Calculated properties

PBEsol run on configuration 608013 of the −2 charge state of the defect formed in silicon by removing 3 host atom(s) and introducing 1 boron atom(s) finished: energy from the start = -1.37 eV